Computed values

At the WC level, Ga3AlAsP2Sb (Amm2) (remark: doubtful: it includes the strain energy of another functional's geometry) shows an energy of formation of -0.32 eV/atom.

According to PBEsol, ScNi₂Se₃F (P6̄m2) has a density of states within about 0.2 eV of the Fermi level of 0.551 states/eV per atom.

At the PBE level, In2GaAlSe6 (R3) (-1% uniaxial strain along [11-20]) shows a lattice constant a of 6.758 Å, a lattice constant c of 18.39 Å, a density of 5.522 g/cm³, a mean distance to the nearest neighbour of 2.602 Å, a shortest distance from In to its first shell of neighbours of 2.691 Å and a longest distance from In to its first shell of neighbours of 2.943 Å.

At the GW (G0W0@LDA) level, AlTaO₄ (P4̄m2) (at a pressure of 3 GPa) shows a calculated band gap of 4.97 eV.

At the PBEsol level, SrCuNiAs₂ (I4̄m2) ((110)-plane biaxial strain: +2.25%) shows a calculated band gap of 0.00 eV.

At the GW (G0W0@PBEsol) level, rocksalt PbSe shows a calculated band gap of 0.70 eV. In experiments on it, the band gap is 0.27 eV (cubic, 300 K).

According to PBEsol, Li₂PdS₂ (Immm) has an energy of formation of -0.89 eV/atom.

At the LAK level, SrHF (F4̄3m) ((001)-plane biaxial strain: +0.75%) shows an energy relative to the unstrained cell of 0.439 meV/atom and a mean in-plane stress, positive in tension of 0.832 GPa.

At the optB88-vdW level, Cd₄SSe₃ (P4/mmm) shows a density of states at the Fermi level of 0.176 states/eV per atom.

According to LDA, Hf₂V (P3̄m1) has a density of states within about 0.2 eV of the Fermi level of 1.078 states/eV per atom.

According to PBEsol, In₄GaAlN₆ (P3m1) has a volume of 13.9 Å³/atom.

According to MACE-MPA-0 (machine-learned potential), GeS (R3m) (+2% uniaxial strain along [0001], other dimensions held) has an energy relative to the unstrained cell of 1.091 meV/atom and a uniaxial stress, positive in tension of 0.841 GPa.

At the PBE level, Ti₃MoSi₃Ge (Pm) ((001)-plane biaxial strain: +3%) shows a longest distance from Mo to its first shell of neighbours of 2.834 Å and a strain normal to the (001) plane of -3.104 %.

At the GFN1-xTB (tight binding) level, GeSi₃ (R3m) ((0001)-plane biaxial strain: +1.2%) shows a calculated band gap of 0.31 eV.

According to PBE+D3(BJ), Sn2PtS6 (P-3m1) (remark: doubtful) has a hole mass (harmonic mean over directions) of 1.511 m_e.

According to PBEsol, ScSn3Si4 (Pm-3m) (-1.5% biaxial strain in the (001) plane) has a density of states within about 0.2 eV of the Fermi level of 0.581 states/eV per atom, an energy relative to the unstrained cell of 5.773 meV/atom and a mean in-plane stress, positive in tension of -2.981 GPa.

At the r²SCAN level, In₆PAs₂Sb₃ (P3m1) shows a shear modulus (Hill average) of 24.73 GPa, a Young's modulus (Hill average) of 63.75 GPa, an elastic constant C11 of 86.93 GPa, an elastic constant C12 of 34.33 GPa, an elastic constant C13 of 28.35 GPa and an elastic constant C33 of 97.44 GPa.

According to PBEsol, Sr2TiNbO6 (P4/mmm) (+1.6% biaxial strain in the (100) plane) has a density of states within about 0.2 eV of the Fermi level of 0.215 states/eV per atom, an energy relative to the unstrained cell of 6.429 meV/atom and a mean in-plane stress, positive in tension of 5.210 GPa.

According to AM05, TaZrRuN3 (P-6) (remark: doubtful: it includes the strain energy of another functional's geometry) has an energy of formation of -0.57 eV/atom.

According to PET-OMAD-S (machine-learned potential), K₂AgAlCl₆ (Fm3̄m) has a bulk modulus of 34 GPa.

According to LDA, Co₂Cu₃ (R3̄m) (remark: doubtful: it includes the strain energy of another functional's geometry) has an energy of formation of 0.14 eV/atom.

According to r²SCAN, Ti₃Mo₃Al₂C₄ (P3̄m1) (at a pressure of 8 GPa) has a change in volume of -3.679 %.

According to PBEsol, zincblende SiGe has a volume of 21.3 Å³/atom.

According to MACE-MPA-0+D3(BJ) (machine-learned potential), InF₃ (Pm3̄m) ((110)-plane biaxial strain: -3%) has an energy relative to the unstrained cell of 12.76 meV/atom and a mean in-plane stress, positive in tension of -3.917 GPa.